PBEsol+DMFT predicts that CoPt2Ni in No. 10 (-1.2% biaxial strain in the (001) plane) has a largest lasting moment of a d shell in the paramagnet of 1.586 μB, a largest instantaneous moment of a d shell of 1.884 μB and a mass enhancement of the quasiparticles of 3.413.
PBEsol+DMFT gives Ti3Zn2In in No. 65 a largest lasting moment of a d shell in the paramagnet of 0.497 μB, a largest instantaneous moment of a d shell of 1.753 μB and a mass enhancement of the quasiparticles of 1.538.
PBEsol+DMFT predicts that MoNi in No. 11 has a largest lasting moment of a d shell in the paramagnet of 0.087 μB, a largest instantaneous moment of a d shell of 1.757 μB and a mass enhancement of the quasiparticles of 1.294.
PBEsol+DMFT predicts that WHfNbO6 in No. 149 has a largest lasting moment of a d shell in the paramagnet of 0.574 μB, a largest instantaneous moment of a d shell of 1.604 μB and a mass enhancement of the quasiparticles of 1.244.
PBEsol+DMFT gives Cu3AlS4 in I-42m (+1.5% uniaxial strain along [001]) a largest lasting moment of a d shell in the paramagnet of 0.035 μB, a largest instantaneous moment of a d shell of 0.486 μB and a mass enhancement of the quasiparticles of 1.033.
PBEsol+DMFT predicts that AlB2-type TiB2 in No. 191 has a largest lasting moment of a d shell in the paramagnet of 0.052 μB, a largest instantaneous moment of a d shell of 1.552 μB and a mass enhancement of the quasiparticles of 1.085.
PBEsol+DMFT predicts that CaRhCoP2 in No. 119 has a largest lasting moment of a d shell in the paramagnet of 0.454 μB, a largest instantaneous moment of a d shell of 1.428 μB and a mass enhancement of the quasiparticles of 1.598.
PBEsol+DMFT predicts that NbTeSe4 in C2/c has a largest lasting moment of a d shell in the paramagnet of 0.444 μB, a largest instantaneous moment of a d shell of 1.752 μB and a mass enhancement of the quasiparticles of 1.296.